Computed values

rSCAN predicts that V7Ir in Im-3m has a density of states within about 0.4 eV of the Fermi energy of 1.150 states/eV per atom.
HSE06 predicts that the (100) surface of K2MgSnTe4 in I-42m (t_film = 17.1 Å) has a nearest-neighbor distance averaged over all atoms of 2.988 Å, a slab thickness between the outermost nuclei of 16.20 Å and a smallest interatomic separation of 2.751 Å.
PBEsol+D4 gives AuInTe2 in Pccm (remark: doubtful: it relaxed to a cell whose proportions differ from the given one's by over 8%) a volume of 29 Å^3/atom.
PBEsol predicts that Ag_Hf (14-fold site) in Hf3AlN in Cmcm (1-in-18 replacement) has a substitution energy of 2.7 eV.
N12 predicts that Cu2GeS2Se in Imm2 has a density of states within about 0.4 eV of the Fermi energy of 0.099 states/eV per atom.
r2SCAN+SOC predicts that Ti_Sc in YSc2InN in P2/m (1-in-12 replacement) has a density of states within about 0.4 eV of the Fermi energy of 0.517 states/eV per atom.
r²SCAN predicts that Zr_Hf in MgHfFe4 in F-43m (1-in-4 replacement) has a density of states within about 0.4 eV of the Fermi energy of 0.779 states/eV per atom, a spin polarization P close to the Fermi level of -49.22 %, a cell spin magnetic moment of 32.8 μ_B and a largest atomic spin magnetic moment of 2.450 μ_B.
r²SCAN predicts that the (100) surface of TiV3 in P4/nmm (t_film = 8.9 Å) has a nearest-neighbor distance averaged over all atoms of 2.526 Å, a slab thickness between the outermost nuclei of 7.481 Å and a smallest interatomic separation of 2.394 Å.
PBEsol predicts that the (100) surface of Ta2Pd4Au3 in C2/m (t_film = 8.4 Å) has a vacuum work function of 4.2 eV.
PBEsol gives B_i^{0} in Pt7Ni in Fm-3m (supercell of 32 atoms) (remark: doubtful) a cell spin magnetic moment of 5.788 μ_B.
PBEsol gives TiW2NbO8 in Cmm2 a theoretical Eg of 0.0 eV.
TM gives the (11-20) surface of CaLaPd4Ga2 in P-6m2 (t_film = 10.9 Å) a theoretical Eg of 0.0 eV.
r²SCAN gives NdCuGa3 in I4mm a magnetic moment of 0.7 μB/atom.
r2SCAN+SOC predicts that IrRhZnIn in P-43m (remark: doubtful) has a density of states within about 0.4 eV of the Fermi energy of 0.336 states/eV per atom.
BLYP predicts that YPd5Ga in P4/mmm has a density of states within about 0.4 eV of the Fermi energy of 0.391 states/eV per atom.
PBEsol predicts that V2Se3 in P2_1/m has a density of states within about 0.2 eV of the Fermi energy of 0.679 states/eV per atom, a polycrystalline shear modulus in the Voigt-Reuss-Hill approximation of 55.38 GPa, a Hill-averaged Young's modulus of 136.6 GPa, a Poisson's ratio (Voigt–Reuss–Hill average) of 0.233, an isotropic aggregate VP of 4.923 km s⁻¹ and a vt (polycrystal) of 2.903 km s⁻¹.